non-crystalline HfO2, reaction Hf-O + H2 → Hf-H + H-O of one molecule with one Hf-O bond, attack on Hf bonded to 8 O, cleaving one typical 2.2 Å bond to O that links 3 Hf, at 103° and 144° to that bond by PBE0-D3(BJ) on r2SCAN+rVV10 geometries (remark: the same calculation in r2SCAN+rVV10 missed its lab check on reaction energies; a learned potential made the glass; other bonds change too; the search is unsure in glasses with a metal; the attacked bond doesn't fully break) => energy of reaction from the separated gas molecule and glass, negative when energetically favored 1.88 eV
amorphous oxide with a metal composition of In:Ga:Zn = 1:1:4, Ga atom (bonded to 4 O; 2.97 Å from the defect) at an O vacancy (charge +2; the missing O was bonded to 1 In and 3 Zn; nearest metals In at 1.6 Å, Zn at 2.5 Å, Zn at 2.5 Å, Zn at 2.7 Å and Ga at 3.0 Å) by r2SCAN (remark: such values missed their lab check; a learned potential made the glass) => C_Q (e²qQ/h) of ⁷¹Ga 9.3 MHz, EFG asymmetry parameter η 0.81
MoOCl4 on the Si-terminated (110) surface of Mo5Si3 by rev-vdW-DF2 (remark: this method missed its lab check) => energy of adsorption (negative = exothermic) -3.47 eV, formation energy w.r.t. Mo(s) + HCl(g) + H2O(g) + H2(g) -4.27 eV
Ru(Me-amd)(CO)2 adsorbed on Ru/Si-terminated CsCl-type RuSi(110), Me-amd: N,N'-dimethylacetamidinate by r2SCAN+rVV10//rev-vdW-DF2 (remark: the same calculation in rev-vdW-DF2 missed its lab check) => formation energy E_f with respect to solid ruthenium and gaseous CH4, NH3, H2O and H2 6.97 eV
bixbyite Sc2O3, complex formed by H at an interstitial site and a F dopant on an O site (H_{i}–F_{O}), lowest-energy structure taken separately for each charge by DD-r2SCAN (remark: not checked against measurements) => lowest principal elastic dipole moment at charge 0 (positive sign: defect expands the lattice) 3.5 eV, intermediate eigenvalue of the elastic dipole tensor in charge state 0 (positive for lattice expansion) 4.9 eV, largest principal value of the elastic dipole tensor in charge state 0 (positive for lattice expansion) 6.4 eV
gas-phase ligand exchange between SiCl(CH3)3 and Si2H6 to form SiH(CH3)3 and SiH3SiH2Cl by PW6B95-D3(BJ)//ωB97X-D3(BJ) (remark: not checked against measurements) => enthalpy of the singlet transition state relative to the separated reactants at 298 K 173.1 kJ/mol
wurtzite GaN co-doped with Mg (25% of cation sites) and Zr (25% of cation sites), fully relaxed Ga24Mg12Zr12N48 supercell, one special quasi-random structure by PBEsol (remark: the same calculation in r2SCAN+rVV10 missed its lab check) => ε_∞ perpendicular to c 6.37, out-of-plane optical dielectric constant (parallel to c) 6.61
SnS2 on H-MoTe2 (antiparallel heterobilayer, AbA BaC stacking), stacking order: bottom → top, anions: uppercase, in-plane lattices: strained to match by optB86b-vdW (remark: not checked against measurements; rough, as the gap is nearly or fully closed; sensitive to the choice of valence shells) => vertical separation between the closest atomic planes of neighboring layers 3.133 Å
gaseous Ga2Br6, from the crystal with space group P21/c, 2 formula units per primitive cell by rev-vdW-DF2 => dipole moment μ 0.00 D, average Ga–Br bond length 2.385 Å
c-In2O3, Sb dopant on an In site (Sb_{In}), 1 × 10²⁰ cm⁻³ defects in the +2 charge state on S6 indium sites, excluding phonon scattering by free carriers by PBEsol (partly with r2SCAN force constants) + T-matrix and Boltzmann transport (remark: the same calculation in r2SCAN missed its lab check on dopants that give free carriers; the defect's scattering is probably a little low) => average phonon-defect scattering rate at 0.5 THz due to force-constant changes only 0.0072 ns⁻¹, average phonon-defect scattering rate at 1 THz due to force-constant changes only 0.12 ns⁻¹, average phonon-defect scattering rate at 1.5 THz due to force-constant changes only 0.62 ns⁻¹, average phonon-defect scattering rate at 2 THz due to force-constant changes only 2.1 ns⁻¹, average phonon-defect scattering rate at 3 THz due to force-constant changes only 23 ns⁻¹, average phonon-defect scattering rate at 4 THz due to force-constant changes only 43 ns⁻¹
W native oxide, modeled as a-WO3 with 4.1 OH/nm², reaction O-H* + HfCp2Me2 → O-Hf(C5H5)2Me* + CH4 (HfCp2Me2 = bis(cyclopentadienyl)dimethylhafnium), in-plane cell area 1.46 nm², pressure of the gas 10 Pa by transition-state theory on ωB97M-V//r2SCAN+rVV10 (remark: not checked against measurements; one patch of a glass that a learned potential made) => Arrhenius activation energy of the gaseous product's desorption step, 250 °C 0.15 eV, 250 °C desorption rate constant of the gaseous product, as log10(k/s⁻¹) 11.3
neutral Rb atom interacting with a neutral Cd atom in vacuum, lowest-energy electronic solution found, classical scattering integral over the repulsive part of the pair potential, Cd impact on Rb at rest, energy as E_lab by scalar-relativistic r2SCAN (remark: not checked against measurements) => S_n at 232 eV 570 eV Å², S_n at 695 eV 1070 eV Å², S_n at 2315 eV 2010 eV Å², S_n at 6946 eV 3150 eV Å²